Simulation summary

clinopyroxene CoGeO3, magnetic ordering: ferromagnetic by MS2 => magnetization M 0.60 μB/atom
HgSSe4 [Pmn2_1] by rev-vdW-DF2 => ΔE_f 0.16 eV atom⁻¹
rock-salt CaS [Fm-3m], +2% uniaxial strain along [001], other dimensions held by revPBE => strain-induced change in total energy 3.002 meV/atom, uniaxial stress σ (positive in tension) 1.956 GPa
FeS, 2D sheet by WC => N(E) within ~0.2 eV of E_F 0.499 states/eV per atom
ZrSe2 [I41/amd] by DFT (LDA) => N(E) within ~0.2 eV of E_F 0.150 states/eV per atom, E − E(P21/c) 82.70 meV/atom
Pb3ZrSn2O9 [Cmmm] by DFT-r2SCAN => ΔE_f -1.97 eV atom⁻¹
BiO4V [Cmmm] by PET-MAD-S 1.6 (machine-learned potential) (remark: without LO-TO splitting) => top zone-centre optical mode 656 cm^-1 [observed: BiO4V (C2/c): highest zone-centre phonon 820 cm⁻¹ (powder, symmetric V-O stretching, Raman-active modes only, Raman spectroscopy)]
AgCo3 [Pmmm], ε_biax = +3% in the (001) plane, all other strains zero by DFT-PBE => N(E) within ~0.2 eV of E_F 1.091 states/eV per atom, ⟨v_F⟩ 2.822 10⁵ m/s, spin polarisation near the Fermi level -71.05 %, largest atomic spin magnetic moment 1.765 μ_B